Simulation summary

Compound  Symmetry  System  Theory  Remark  Substitution energy E_sub [eV]
Ru3CuAl6  C2  Mn_Cu center, 1 out of 4  SevenNet-0 (machine-learned potential)  -  0.3
In2GaAsSb2  I-4m2  Al_In center, 1 out of 10  MACE-MPA-0 (machine-learned potential)  -  -0.2
Sb4Te3  C2/m  Sn substituting for Sb (site 4 of 4), 1 in 24  rVV10  -  -0.3
MgLa2Zn4In3  C222  Ge substituting for In (4-fold site), 1 in 9  r2SCAN meta-GGA  -  0.1
Nb3Au  Pm-3n  Pt_Nb center, 1 out of 24  OFR2  doubtful: it includes the strain energy of another functional's geometry  -0.9
AgInTe2  I-42d  Br_Te center, 1 out of 16  MACE-MPA-0 (machine-learned potential)  -  -0.2
PuBr3  Cmcm  Cd_Pu center, 1 out of 6  r²SCAN-L  doubtful: it includes the strain energy of another functional's geometry  4.2
LuPtAs  P6_3/mmc  Ni_Pt center, 1 out of 12  MACE-MPA-0 (machine-learned potential)  -  0.4
LaGa3  P6_3/mmc  Si_Ga center, 1 out of 18  rMS-RPBEl  doubtful: it includes the strain energy of another functional's geometry  0.3
V5Mn6Ga  C2/m  Ta substituting for V (site 2 of 3), 1 in 10  BLYP  doubtful: it includes the strain energy of another functional's geometry  0.3
Cr2AlC MAX phase  P63/mmc  Ir substituting for Al, 1 in 8  OFR2  doubtful: it includes the strain energy of another functional's geometry  -0.1
Ga2AlPAs2  C2  Pb substituting for Al, 1 in 6  AM05  doubtful: it includes the strain energy of another functional's geometry  2.0
Sr2LaCoMnO7  I4mm  N_O center (next to 1 Co and 1 Mn), 1 out of 28  HSE06 hybrid DFT  doubtful: it includes the strain energy of another functional's geometry  4.9
Ta6W5Al  C2/m  Re_W center (site 3 of 3), 1 out of 10  MS0  doubtful: it includes the strain energy of another functional's geometry  -0.7
Zr2GaSb3  P-4m2  Zn_Ga center, 1 out of 4  HSE06 hybrid DFT  -  0.4
Ta3ReS6Se2  Cm  Sb_Se center, 1 out of 4  r²SCAN+D3(BJ)  -  2.1
W2B  I4/mcm  Se_B center, 1 out of 8  TM  doubtful: it includes the strain energy of another functional's geometry  4.0
SrRuIrSi2  I-4m2  Ag_Ru center, 1 out of 5  DFT-LDA  doubtful: it includes the strain energy of another functional's geometry  1.3
NiAs-type CoSb  P63/mmc  Ga substituting for Sb, 1 in 16  PET-MAD-S 1.6 (machine-learned potential)  -  0.5
Y6PdIn2  P-62m  Zr_Y center (14-fold site), 1 out of 18  r2SCAN meta-GGA  -  0.4
CaMg6La  P-6m2  Pb_Mg center (site 1 of 2), 1 out of 36  PET-MAD-S 1.6 (machine-learned potential)  -  -1.0
Hf2NbPd9  P4/mmm  Ti_Hf center, 1 out of 4  OFR2  doubtful: it includes the strain energy of another functional's geometry  0.7
SnSb2Te4  R-3m  Pb substituting for Sn, 1 in 4  DFT-LDA  -  -0.1
MgCrFe2B4  Pmmm  N_B center (3-fold site), 1 out of 16  DFT-LDA  doubtful: it includes the strain energy of another functional's geometry  3.6
SrGaSi  I4_1md  Na_Sr center, 1 out of 10  r2SCAN meta-GGA  -  1.7
In2GaSb3  P21  Al substituting for Ga, 1 in 4  DFT (PBEsol)  -  0.0
CsCl-type IrAl  -  Zn_Ir center, 1 out of 16  MS0  doubtful: it includes the strain energy of another functional's geometry  1.9
La2O3  C2/m  N_O center (6-fold site), (11-20)-oriented, in-plane biaxial strain of -1%, 1 of 18 sites doped  vdW-DF-C09  doubtful: it includes the strain energy of another functional's geometry  5.1
W3MoSe6Te2  Pmm2  I substituting for Te, 1 in 4  r²SCAN+D3(BJ)  -  1.0
A15 Cr3Ir  -  Al_Ir center, 1 out of 8  HSE06 hybrid DFT  -  -0.6
delta-Al3Ni2  P-3m1  Cu substituting for Al (6-fold site), 1 in 18  HSE06 hybrid DFT  doubtful  1.9
Ag7Al  Pmmm  Au substituting for Ag (site 3 of 4), 1 in 28  DFT (PBEsol)  doubtful  -0.2